Cd2SiGePAs3 (P1) by vdW-DF-C09 → mixing enthalpy with respect to C2 Cd2Si2PAs3 and C2 Cd2Ge2PAs3 0.659 meV/atom